Calculated properties

At the DFT (LDA) level, Nb₆C₂N (P312) shows a DOS within ~0.4 eV of EF of 0.407 states/eV per atom.

According to optB88-vdW, TiMo2ReS8 (Pmm2) has a DOS within ~0.4 eV of EF of 0.442 states/eV per atom.

According to DFT-PBEsol, germanium-site indium (InGe) in BaTiGe (P4/nmm) (12.5% In doping, -1.6% biaxial strain in the (001) plane) has a DOS within ~0.4 eV of EF of 1.276 states/eV per atom.

According to PBE+D3(BJ), selenium-site phosphorus (PSe) (site 2 of 3) in NbWSe₃Te (P3m1) (substitution level 1/12) (remark: doubtful: the average over energy may be far from the value at the Fermi level itself, and can even change the other way) has a DOS within ~0.4 eV of EF of 0.470 states/eV per atom.

According to DFT-PBEsol, a neutral niobium vacancy (VNb) (6-fold site) in Ta₂NbN₃ (P3) (36-atom supercell) has a DOS within ~0.4 eV of EF of 0.201 states/eV per atom.

According to DFT-r2SCAN, a sheet of TaWTe2S2 has a DOS within ~0.4 eV of EF of 0.496 states/eV per atom and a mixing energy relative to isostructural TaWS₄ and TaWTe₄ sheets of 1.955 meV per atom.

According to DFT (LDA), nitrogen-site oxygen (ON) (next to 4 Hf, 1 Ti and 1 Zr) in Hf₂ZrTi₂N₅ (I4/mmm) (x_O = 20%) has a DOS within ~0.4 eV of EF of 0.341 states/eV per atom.

According to DFT-PBE, Ta₂Sn₂S₆TeSe (P3m1) has a DOS within ~0.4 eV of EF of 0.369 states/eV per atom.